According to LDA, CsRbAg2Cd2Se4 (P-4m2, no. 115) ((1,1) superlattice) has a hole mass (harmonic mean over directions) of 1.153 m_e.
At the rSCAN level, ordered Sr0.5Ca0.5O (R-3m, no. 166) ((1,1) superlattice) shows a hole mass (harmonic mean over directions) of 0.879 m_e.
At the PBEsol level, RbAuC2 (P42/mmc, no. 131) (remark: doubtful) shows a hole mass (harmonic mean over directions) of 0.677 m_e.
According to TASK, CuAgP2N4 (P2221, no. 17) ((2,2) superlattice) (remark: doubtful) has a hole mass (harmonic mean over directions) of 3.807 m_e.
According to r2SCAN, LaScAl2O6 (P4/mmm, no. 123) ((1,1) superlattice) has a hole mass (harmonic mean over directions) of 0.861 m_e.
At the SOGGA level, Na2SrSeS (P3m1, no. 156) ((3,3) superlattice) shows a hole mass (harmonic mean over directions) of 0.734 m_e.
At the PBEsol level, Cs3RbSn4Sb4 (Cm, no. 8) shows a hole mass (harmonic mean over directions) of 0.206 m_e.
At the MVS level, In2NbVO8 (Amm2, no. 38) ((1,1) superlattice) shows a hole mass (harmonic mean over directions) of 1.689 m_e.
According to r2SCAN, Sr4SeSTe2 (Pmm2, no. 25) has a hole mass (harmonic mean over directions) of 0.461 m_e.
At the HSEsol level, Li3AgH4Se2S2 (P2) (2 + 2 superlattice) (remark: doubtful) shows a hole mass (harmonic mean over directions) of 0.828 m_e.
According to r2SCAN, K2BiSbS2Te2 (P21/m, no. 11) ((2,2) superlattice) (remark: doubtful) has a hole mass (harmonic mean over directions) of 0.934 m_e.
At the PBEsol level, Sr2Ag2Bi2Se3S3 (P-1, no. 2) ((2,2) superlattice) shows a hole mass (harmonic mean over directions) of 1.276 m_e.
According to PBEsol, gadolinium indate (P3m1, no. 156) ((1,1) superlattice) (remark: doubtful) has a hole mass (harmonic mean over directions) of 0.950 m_e.
At the HSE06 level, LiLuPdGe (F-43m, no. 216) shows a hole mass (harmonic mean over directions) of 0.178 m_e.
At the HSE06 level, ordered GaAs0.5P0.5 (Pmc21, no. 26) ((1,1) superlattice) shows a hole mass (harmonic mean over directions) of 0.221 m_e.
At the HSE06 level, Ba2H2O2BrCl (P3m1) (2 + 2 superlattice) shows a hole mass (harmonic mean over directions) of 2.181 m_e.